Sr<sub>2</sub>Rh<sub>4</sub>GeAs<sub>3</sub> in P-4m2
functional: r2SCAN
ΔE<sub>f</sub>: -0.8 eV atom⁻¹

MnCr2TaO8 in Cmmm
functional: r2SCAN+U
ΔE<sub>f</sub>: -2.4 eV atom⁻¹